First-principles data

MACE-MPA-0 (machine-learned potential) gives tetragonal BaFe₂HfO₆ (P4/mmm) a cell volume per atom of 12 Å3/atom.
PBEsol predicts that cubic YAu₂Tl (Fm3̄m) (at 0.5 GPa) (remark: without LO-TO splitting) has a highest phonon wavenumber at q = 0 (without LO–TO splitting) of 134 1/cm.
r2SCAN+D3(BJ) predicts that monoclinic NbW₃S₈ (Cm) (-2% uniaxial strain along [010]) has a lattice parameter a of 11.20 Å, a lattice parameter b of 6.312 Å, a lattice parameter c of 6.328 Å, a mass density of 6.985 g cm⁻³, a mean nearest-neighbour distance of 2.400 Å and a shortest W–X distance (X in the first shell) of 2.395 Å.
PBE0 predicts that YScAlN3 (P3m1) has a calculated band gap Eg of 2.1 eV.
EAM (force field) gives CoAg2Cu (P-6m2) (+0.5% biaxial strain in the (0001) plane) a strain-induced change in total energy of 0.509 meV atom⁻¹ and an average of the two in-plane principal stresses (tension taken as positive) of 1.108 GPa.
In the lab, InAs (F-43m) shows a Poisson's ratio of 0.3, a longitudinal speed of sound of 4.28 km/s and a transverse speed of sound of 2.35 km/s. In the lab, InAs (cubic, F-43m) shows a Debye temperature of 248 K (300 K). In the lab, InAs (sphalerite, F-43m) shows a Vickers hardness of 3.3 GPa. GFN1-xTB (tight binding) gives WZ InAs an elastic tensor component C44 of 11.18 GPa, a polycrystalline Poisson's ratio ν (Hill average) of 0.378, an empirically estimated Vickers hardness of 2.124 GPa, a vL (polycrystal) of 3.580 km s⁻¹, a transverse sound velocity vt of the polycrystalline aggregate of 1.585 km s⁻¹ and a Debye temperature derived from elastic moduli of 175.1 K.
PBE+D3(BJ) gives monoclinic GeSiCSn (Cm) a DOS within ~0.2 eV of EF of 0.081 states/eV per atom.
r²SCAN gives monoclinic Nb₂TiMoS₈ (Cm) a DOS within ~0.4 eV of EF of 0.327 states/eV per atom.